Calculated properties

With r2SCAN, we obtain for a Ga atom (neighbours O at 1.81, 1.83 and 1.89 Å; H at 1.67 Å; nearest metal Zn at 3.01 Å; 1.67 Å from the defect) at an O vacancy holding two H (charge +2; as one H on metal and a hydroxyl; the missing O was bonded to 2 In and 1 Ga; nearest metals Ga at 1.9 Å, In at 2.0 Å, In at 2.3 Å, Ga at 3.3 Å and Zn at 3.6 Å) in amorphous InGaZnO4 (cooled at 3 K/ps) (remark: such values missed their lab check; a learned potential made the glass) a ⁷¹Ga C_Q of -14.1 MHz and a quadrupolar asymmetry parameter ηQ of 0.67.